First-principles data

gas-phase reaction Ru(C2Me2)(CO)4 → Ru(C2Me2)(CO)3 + CO, C2Me2: 2-butyne by r2SCAN-D4//PBE0-D3(BJ) (remark: this method missed its lab check) → bond dissociation enthalpy at 298 K 94.5 kJ/mol
the gas-phase reaction SnCl2(NH2)2 → SnCl2(NH2) + NH2 by ωB97M-V//PBE0-D3(BJ) (remark: not checked against measurements) → bond dissociation enthalpy at 298 K 300.8 kJ/mol, Gibbs energy of reaction at 298 K and 1 bar 253 kJ/mol, Gibbs energy of reaction at 500 K and 1 bar 220 kJ/mol, Gibbs energy of reaction at 700 K and 1 bar 188 kJ/mol
gas-phase reaction SbH2Cl → SbH2 + Cl by ωB97M(2)//PBE0-D3(BJ) → bond dissociation enthalpy at 298 K 315.3 kJ/mol
the gas-phase reaction SiF3Br → SiF2Br + F by r2SCAN-D4//PBE0-D3(BJ) → bond dissociation enthalpy at 298 K 645.4 kJ/mol
gas-phase reaction TiF2(OH)2 → TiF(OH)2 + F by ωB97M-V//PBE0-D3(BJ) → bond dissociation enthalpy at 298 K 545.2 kJ/mol, Gibbs energy of reaction at 298 K and 1 bar 505 kJ/mol, Gibbs energy of reaction at 500 K and 1 bar 478 kJ/mol, Gibbs energy of reaction at 700 K and 1 bar 451 kJ/mol
gas-phase reaction Al(SiMe3)Cl2 → AlCl2 + SiMe3 by CCSD(T)//PBE0-D3(BJ) (remark: not checked against measurements) → bond dissociation enthalpy at 298 K 301.0 kJ/mol
the gas-phase reaction ScCp2Cl → ScCp2 + Cl by PBE0-D3(BJ) (remark: not checked against measurements) → bond dissociation enthalpy at 298 K 480.7 kJ/mol, reaction entropy at 298 K and 1 bar 143 J/(mol K)
gas-phase reaction Fe(C5Me5)2 → Fe(C5Me5) + C5Me5 by ωB97M(2)//PBE0-D3(BJ) (remark: not checked against measurements; the functionals disagree widely; far from the other functionals) → bond dissociation enthalpy at 298 K 657.8 kJ/mol
gas-phase reaction SiMe2(OMe)2 → SiMe2(OMe) + OMe by ωB97M-V//PBE0-D3(BJ) (remark: not checked against measurements) → bond dissociation enthalpy at 298 K 506.5 kJ/mol, Gibbs energy of reaction at 298 K and 1 bar 452 kJ/mol, Gibbs energy of reaction at 500 K and 1 bar 414 kJ/mol, Gibbs energy of reaction at 700 K and 1 bar 376 kJ/mol
the gas-phase reaction Cu(iPrCp) → Cu + iPrCp by r2SCAN-D4//PBE0-D3(BJ) (remark: not checked against measurements) → bond dissociation enthalpy at 298 K 207.1 kJ/mol
gas-phase reaction Zn(OSiMe3)2 → Zn(OSiMe3) + OSiMe3 by CCSD(T)//PBE0-D3(BJ) (remark: not checked against measurements) → bond dissociation enthalpy at 298 K 448.8 kJ/mol
the gas-phase reaction CuCp(C2Me2) → CuCp + butyne, C2Me2: 2-butyne, butyne: 2-butyne by r2SCAN-D4//PBE0-D3(BJ) (remark: this method missed its lab check) → bond dissociation enthalpy at 298 K 208.3 kJ/mol
gas-phase reaction AuI → Au + I by ωB97M-V//PBE0-D3(BJ) (remark: not checked against measurements) → bond dissociation enthalpy at 298 K 215.9 kJ/mol, Gibbs energy of reaction at 298 K and 1 bar 189 kJ/mol, Gibbs energy of reaction at 500 K and 1 bar 170 kJ/mol, Gibbs energy of reaction at 700 K and 1 bar 151 kJ/mol
gas-phase reaction Zr(NMe2)3(OSiH3) → Zr(NMe2)3 + OSiH3 by PBE0-D3(BJ) (remark: not checked against measurements) → bond dissociation enthalpy at 298 K 545.0 kJ/mol, reaction entropy at 298 K and 1 bar 161 J/(mol K)
gas-phase reaction PtMe2(PMe3)2 → PtMe2(PMe3) + PMe3 by ωB97M(2)//PBE0-D3(BJ) (remark: not checked against measurements) → bond dissociation enthalpy at 298 K 198.5 kJ/mol
gas-phase reaction RhCp(CO)(PEt3) → RhCp(CO) + PEt3 by CCSD(T)//PBE0-D3(BJ) (remark: not checked against measurements; a ground state's spin is unsure) → bond dissociation enthalpy at 298 K 271.4 kJ/mol
gas-phase reaction Fe(PF3)3 → Fe(PF3)2 + PF3 by ωB97M(2)//PBE0-D3(BJ) (remark: this method missed its lab check) → bond dissociation enthalpy at 298 K 187.9 kJ/mol
gas-phase reaction Cu(dmap)2 → Cu(dmap) + dmap, dmap: 1-dimethylamino-2-propoxo by ωB97M(2)//PBE0-D3(BJ) (remark: not checked against measurements) → bond dissociation enthalpy at 298 K 349.1 kJ/mol
gas-phase reaction ZnMe(OtBu) → Zn(OtBu) + Me by PBE0-D3(BJ) (remark: the same calculation in ωB97M-V missed its lab check) → bond dissociation enthalpy at 298 K 305.7 kJ/mol, reaction entropy at 298 K and 1 bar 144 J/(mol K)
gas-phase reaction Ru(iPrCp)2 → Ru(iPrCp) + iPrCp by CCSD(T)//PBE0-D3(BJ) (remark: not checked against measurements) → bond dissociation enthalpy at 298 K 615.8 kJ/mol
gas-phase reaction Mn(nacnac)2 → Mn(nacnac) + nacnac, nacnac: N,N'-dimethyl-2,4-pentanediiminato by ωB97M(2)//PBE0-D3(BJ) (remark: not checked against measurements) → bond dissociation enthalpy at 298 K 406.0 kJ/mol
gas-phase reaction BiMe2Cl → BiMe2 + Cl by ωB97M-V//PBE0-D3(BJ) (remark: not checked against measurements) → bond dissociation enthalpy at 298 K 327.9 kJ/mol, Gibbs energy of reaction at 298 K and 1 bar 290 kJ/mol, Gibbs energy of reaction at 500 K and 1 bar 265 kJ/mol, Gibbs energy of reaction at 700 K and 1 bar 239 kJ/mol
gas-phase reaction Ti(NMe2)4(PH3) → Ti(NMe2)4 + PH3 by ωB97M(2)//PBE0-D3(BJ) (remark: not checked against measurements; a ligand is only loosely held) → bond dissociation enthalpy at 298 K 10.4 kJ/mol
gas-phase reaction In(NMe2) → In + NMe2 by ωB97M(2)//PBE0-D3(BJ) (remark: not checked against measurements; spin-orbit coupling is treated only roughly) → bond dissociation enthalpy at 298 K 246.7 kJ/mol